Computed values

Nb₃AgO₈ [Cm, No. 8] by r2SCAN+rVV10 -> formation energy -2.50 eV/atom
Ge₉Si₇ [R3m, No. 160], Ge-site Al (site 6 of 9), 1 in every 27 substituted by r2SCAN -> lattice constant a 3.941 Å, lattice constant c 77.08 Å, mean distance from the doped site to its 4 nearest neighbours 2.438 Å, change in volume per atom 0.330 %